First-principles data

Crystal, Space group, Case, Method, Remark, Result
SiCl4 adsorbed on Ru/Si-terminated CsCl-type RuSi(110) precovered with 16.5 Ru per nm², -, in-plane cell area 0.97 nm², rev-vdW-DF2, the program warned about an electronic state, shortest bond from adsorbate Cl to surface Ru 2.52 Å; longest Cl-Si bond length within the adsorbate 2.07 Å
tetragonal-phase Hf0.5Zr0.5O2 with space group P42/nmc, -, "0% biaxial strain relative to the polar phase's (011) plane, lowest-energy orientation for this phase, one Hf16Zr16O64 SQS cell", DFT (r2SCAN), the same calculation in r2SCAN+rVV10 missed its lab check, energy relative to the polar Pca21 film 59.3 meV per formula unit
tetragonal molybdenum disilicide (MoSi2), "I4/mmm, No. 139", "Co diffusion by exchange with a vacancy, at a Si lattice site with a paired Si vacancy, rich limits bounded by the pure elements or by spontaneously forming vacancies, no competing compounds included", PBEsol on r2SCAN geometries, the same calculation in r2SCAN missed its lab check; may not be converged with the cell's size; an upper bound; diffusion in real samples may be far faster, activation energy of diffusion with equilibrium vacancies (Mo-rich) 2.24 eV; activation energy of diffusion with equilibrium vacancies (Si-rich) 3.14 eV
substitutional Zn on an Si site near the amorphous SiO2/amorphous InGaZnO4 interface, -, "5.7 Å into the amorphous SiO2 from interface 2, at a site bonded to 4 O, Fermi level at the VBM of amorphous InGaZnO4, against hcp Zn and Si", HISS, one site in one model; includes a wider rearrangement of the stack; a hybrid's energy for a metal is a doubtful reference; not checked against measurements, formation energy (charge -2) 14.42 eV